First-principles data

Crystal & Space group & Case & Theory & Computed smallest valence-to-conduction band gap at the same k-point [eV] \\
\hline
BaSiSe3 & #12 & (001) slab, thickness t = 21.3 Å & DFT-PBEsol & 2.204 \\